We ran DFT-PBEsol on Hg substituting for In (site 1 of 2) in In2Al5As7 (space group R3m) (1 in 6) (remark: doubtful: it relaxed to a cell whose proportions differ from the given one's by over 8%) and found that its computed width of the largest electronic gap close to EF is 0.566 eV and its computed highest occupied to lowest unoccupied eigenvalue gap is 0.000 eV.
When Sn substituting for Sb (next to 3 Ba and 6 K) in KBaSb (space group P31m) (1 in 18) is calculated with DFT-r2SCAN, the unit-cell edge length a is 9.051 angstrom, the unit cell dimension c is 5.214 angstrom, the mean dopant-site bond length (CN = 9) is 3.566 angstrom and the volume change per atom is 0.276 %.